With r2SCAN+rVV10, we obtain for the band of the O-H stretch of weakly hydrogen-bonded OH bonded to Si (the 3rd highest in wavenumber of 3 such; one mode per cell) at the reacting site after the step O-H* + HfI4 → O-HfI3* + HI on α-cristobalite SiO2(101) with a single-silanol density of 4.9 nm⁻² (computational cell 1.6 nm² in area) (remark: the product may have lower forms) an average interatomic distance in the bonds that stretch of 0.969 Å, a Cartesian harmonic force constant k coupling the two atoms along their bond of 44.8 eV/Å² and a hydrogen-bonding distance r(H···I) of 2.60 Å.